- Y4O3S3 [P2/m]: SevenNet-l3i5 (machine-learned potential) E_form -2.59 eV per atom
- tantalum niobium oxide Ta₃NbO₁₀ [Pm]: PBE theoretical direct gap E_g,dir 2.722 eV
- ScAlN2 [P3m1]: r2SCAN theoretical VBM–CBM gap 3.47 eV
- manganese germanide Mn₃Ge [P6₃/mmc], +1.2% equibiaxial strain in (10-10): PBE density of states N(E) averaged over approximately E_F ± 0.2 eV 0.857 states/eV per atom, near-E_F spin polarization 3.83 %, highest spin magnetic moment among all atomic sites 1.716 μB, E(ε) − E(0) 3.389 meV/atom, mean in-plane normal stress in the tension-positive convention 1.527 GPa [lab value: unstrained Mn3Ge (hexagonal, P63/mmc): ordered moment = 2 μB (for Mn, neutron diffraction)]
- cesium selenide Cs₂Se [P6₃/mmc]: PET-OMAD-S (machine-learned potential) cell volume per atom 39.1 A^3/atom
- MgCdPI [P3m1]: PBEsol+D3(BJ) min. optical phonon freq. at Γ (imag. as negative) 30.34 1/cm
- intermetallic CrCo₂Cu [R-3m]: PBE highest spin magnetic moment among all atomic sites 2.030 μB
- AgSbPCl [Amm2], at 1.5 GPa: PBE+D3(BJ) density of states N(E) averaged over approximately E_F ± 0.2 eV 0.192 states/eV per atom
- vanadium platinum telluride VPtTe₄ [C2/m]: PBE+D3(BJ) net spin moment 0.25 μB/atom
- chromium titanium nitride CrTiN₂ [P4/mmm]: PBE min. optical phonon freq. at Γ (imag. as negative) 156.3 1/cm
- GaAlSb2 [Cm], +2.4% biaxial strain in the (001) plane: LDA cell volume per atom 29.1 A^3/atom
- manganese zinc sulfide MnZn₄S₅ [P6₃mc]: PBE+U theoretical VBM–CBM gap 1.56 eV